Calculated properties

Task: estimate the r2SCAN meta-GGA result for copper gallium scandium selenide (Cu2GaScSe4) (I-4) (remark: doubtful: it includes the strain energy of another functional's geometry).
Answer: formation energy -0.85 eV per atom

Task: estimate the rev-vdW-DF2 result for ZrSn2S3Se3 (P3m1).
Answer: formation energy -0.80 eV per atom

Q: What does DFT-LDA give for barium aluminum tantalate (Fm-3m) (initially in the Fm-3m phase)?
A: The bulk modulus is 191 GPa.

Task: estimate the MACE-MPA-0 (machine-learned potential) result for Co2Ni2GeSi3 (Pm).
Answer: formation energy -0.45 eV per atom